Computed values

With DFT-r2SCAN, we obtain for Ti3WMo2B4 in #38 a magnetic moment of 0.00 Bohr magnetons per atom. With DFT-r2SCAN, we obtain for the (10-11) surface plane of ScZrMnNi3 in #160 a hydrogen adsorption energy calculated with the r²SCAN functional of -1.066 eV, an E_ads of CO (r2SCAN) of -2.92 eV and an E_ads(H) − E_ads(CO) (r²SCAN) of 1.85 eV. Calculations on the (20-1) surface plane of Cu3Te2 in #11 with DFT-r2SCAN yield a WF of 4.73 eV. With r2SCAN+U, we obtain for CaMgTi2O6 in R3 a modulus of rigidity (G) of 79 GPa and a modulus of elasticity in tension of 203 GPa. Calculations on the (130) surface plane of TlDy6S4 in #63 with DFT-r2SCAN (remark: on (130), next to Dy) yield a NH3 dissociation barrier relative to the adsorbed molecule at the r2SCAN level of 0.62 eV, a dissociative chemisorption energy of NH3 with fragments on neighbouring sites at the r²SCAN level of -2.30 eV and a r2SCAN transition-state energy for NH3 dissociation of -0.4 eV. Calculations on CrB-type HfAl in #63 with DFT-r2SCAN yield a bulk modulus B_0 of 124 GPa. Calculations on Pb2TeS in #166 with r2SCAN+rVV10 yield a mean atomic volume of 30.0 Å^3/atom. Calculations on the (011) surface of GaAl3N4 in Pm with DFT-r2SCAN yield an E_surf of 2.28 J/m2. Calculations on LiCuIn2S4 in #82 with DFT-HSE06 yield a computed bandgap of 2.00 eV. Calculations on ZnAlSbTe in #160 with HSE06+D3 yield a computed smallest direct band-gap energy E_g,dir of 2.16 eV, a computed electronic band gap E_g with SOC included of 1.91 eV, a mass density of 5.10 g cm⁻³ and a signed distance to the hull of all other phases (positive above) of 11 meV/atom. Calculations on the (01-18) surface plane of ZnGaAsS in #160 with DFT-r2SCAN yield an E_surf of 0.61 J/m2. With DFT-r2SCAN, we obtain for Rb2CuTaS4 in Fddd a self-trapped hole level depth of 0.61 eV and a stabilisation energy of the self-trapped hole relative to the delocalised hole of 0.19 eV.